Calculated properties

As1 Ga1 In2 P2 in P-3m1; AM05; density of states within about 0.2 eV of the Fermi energy: 0.482 states/eV per atom
NbW2ReSe8 in Imm2, neutral Se vacancy (site 2 of 4), 24-atom cell, from the pure elements; rVV10; formation energy: 2.67 eV
Cr1 N6 V1 W4 in P3m1; PBEsol+DMFT; highest long-lived on-site d-electron moment in the paramagnetic (PM) phase: 0.970 Bohr magnetons; maximum instantaneous local moment of a d shell: 2.163 Bohr magnetons
Al1 B2 N2 P1 in P3m1; MGGAC; density of states within about 0.4 eV of the Fermi energy: 0.055 states/eV per atom
Ba1 La2 Pt1 in R-3m, (11-20) slab, 8.4 Å film; DFT (r2SCAN); E_vac − E_F: 2.62 eV
Br6 Cd1 K4 in R-3c, neutral K vacancy (VK) (6-fold site), 44-atom cell, from the pure elements; PET-OMat-S (machine-learned potential); formation energy: 3.24 eV
Cr7 Ge2 Mn1 Si2 W4 in Fmm2; hybrid DFT (HSE06); net spin moment: 0.77 μB per atom
Ni2 Pt1 Zn3 Zr3 in P31m, neutral Zr on the Ni site (ZrNi), 27-atom cell; DFT (r2SCAN); mean outward relaxation of the nearest neighbours around the defect: 0.137 Å; maximum host-atom displacement Δr_max: 0.235 Å